DFT results

## NaCaMn2(HPO4)2(PO4) (space group C2/c)
r2SCAN+U results
isochoric specific heat at 298 K: 0.721 J/(g K)

## Be2Y2SiO7 (space group P-42_1m)
DFT-r2SCAN results
isochoric specific heat at 298 K: 0.577 J/(g K)

## scheelite-type VScO4
DFT-r2SCAN results
isochoric specific heat at 298 K: 0.680 J/(g K)

## CoPO4 (space group C222_1)
r2SCAN+U results
isochoric specific heat at 298 K: 0.640 J/(g K)

## SnO(SeO3) (space group Ima2)
DFT-r2SCAN results
isochoric specific heat at 298 K: 0.429 J/(g K)

## Ti6BaO13 (space group P-1)
DFT-r2SCAN results
isochoric specific heat at 298 K: 0.589 J/(g K)

## CuLaSe2 (space group P2/m)
r2SCAN+rVV10 results
isochoric specific heat at 298 K: 0.268 J/(g K)

## CdRb2Cl2F2 (space group I4/mmm)
r2SCAN+rVV10 results
isochoric specific heat at 298 K: 0.423 J/(g K)